First-principles data

According to HSE06, Ca4Co (space group Pm-3m, no. 221) has a theoretical energy gap of 0.00 eV.
According to r²SCAN, Hf3BN2 (space group Immm, no. 71) (-1.5% biaxial strain parallel to (001)) has a theoretical energy gap of 0.00 eV.
At the rVV10 level, anti-NiAs-type niobium mononitride shows a theoretical energy gap of 0.00 eV. In experiments on NbN (phase not stated), the band gap is 0 eV (a metal, no gap).
At the HSE06 level, RhCoP (space group F-43m, no. 216) shows a theoretical energy gap of 0.00 eV.
According to rVV10, Te2AsPI2 (space group Pm, no. 6) has a theoretical energy gap of 0.77 eV.
According to r²SCAN, Ti6PdSn2 (space group P-62m, no. 189) has a theoretical energy gap of 0.00 eV.
According to r2SCAN0, MgV2S5O (space group Cm, no. 8) has a theoretical energy gap of 2.50 eV.
According to r2SCAN+rVV10, AuGaO2 (space group R-3m) (at 5 GPa) has a theoretical energy gap of 0.28 eV.
According to r²SCAN, AgTlTe (space group Pnma, no. 62) has a theoretical energy gap of 0.90 eV.
According to GGA-PBEsol, CaSn2Se3 (space group Immm) (+1.5% shear strain between [001] and [010]) has a theoretical energy gap of 0.36 eV.
At the DD-r2SCANH level, Sr5MgS6 (space group C2/m, no. 12) shows a theoretical energy gap of 4.34 eV.
According to revTPSS, Hf3GeO8 (space group C2/m) has a theoretical energy gap of 2.53 eV.
According to SCAN0, K2S2O5 (space group P21/m, no. 11) (-0.75% biaxial strain parallel to (001)) has a theoretical energy gap of 5.87 eV.
At the M05-2X level, Ca4AsBiO (space group I4mm, no. 107) (cell parameters taken from Ca4AsSbO) shows a theoretical energy gap of 4.37 eV.
According to r²SCAN, V2Ni (space group Fmmm, no. 69) (-1% biaxial strain parallel to (010)) has a theoretical energy gap of 0.00 eV.
At the r2SCAN+D3(BJ)-ATM level, α-copper indium selenide (remark: doubtful: the gap is so narrow that the bands may be crossed or inverted) shows a theoretical energy gap of 0.03 eV. In experiments on it, the band gap is 1.04 eV (chalcopyrite).